Computed values

| formula | symmetry | theory | result |
|---|---|---|---|
| BaZr(PO4)2 | P-3 | r²SCAN | effective mass of holes in the a–b plane 5.3 m0; hole effective mass along c 12 m0 |
| TlHfPS5 | P-1 | r²SCAN+rVV10 | nearest-neighbour bond length d(P–S) 1.98 Å; nearest-neighbour bond length d(Hf–S) 2.42 Å; nearest-neighbour bond length d(Tl–S) 3.20 Å |
| CePd6Bi | P4/mmm | r²SCAN | 5d orbital population per Ce atom (occupied states) 2.4; cerium 5d band centre (filled states only, Fermi level at zero) -3.52 eV; 4f orbital population per Ce atom (occupied states) 1.0; cerium 4f band centre (filled states only, Fermi level at zero) -1.80 eV; 4d orbital population per Pd atom (occupied states) 9.3; palladium 4d band centre (filled states only, Fermi level at zero) -3.13 eV |
| MgHfPd2Sb2 | I-42d | r²SCAN | average net Bader charge per Mg atom 1.63 e; average net Bader charge per Hf atom 1.75 e; average net Bader charge per Pd atom -1.24 e; average net Bader charge per Sb atom -0.45 e |